Computed values

harmonic transition-state theory on optB88-vdW//rev-vdW-DF2 predicts that the reaction hfac* + N2H4* → Hhfac* + NH2NH* on Rh(100) (Hhfac: hexafluoroacetylacetone (enol), hfac: hexafluoroacetylacetonate) (remark: the same calculation in rev-vdW-DF2 missed its lab check on barriers) has a log10 of the backward rate constant in s⁻¹ (300 °C, per site at unit coverages) of 9.6.
harmonic transition-state theory on rev-vdW-DF2 predicts that SiH4* → SiH3* + H*, Ru(0001), 3.1 Me-amd nm⁻² precoverage (1.59 nm² cell, Me-amd: N,N'-dimethylacetamidinate) (remark: this method missed its lab check on clean surfaces' barriers) has a log10 of the backward rate constant in s⁻¹ (300 °C, per site at unit coverages) of 7.0.